{"compound": "CuPt-type GaInP2", "method": "r2SCANh", "net magnetic moment μ [Bohr magnetons per atom]": 0.0}
{"compound": "BaC2MgO6", "space_group": "R3m", "method": "r²SCAN", "net magnetic moment μ [Bohr magnetons per atom]": 0.0}
{"compound": "AcGeSiZn2", "space_group": "I4mm", "method": "r2SCAN+rVV10", "net magnetic moment μ [Bohr magnetons per atom]": 0.0}
{"compound": "Li3Fe4P4", "space_group": "P4mm", "method": "r²SCAN", "net magnetic moment μ [Bohr magnetons per atom]": 0.0}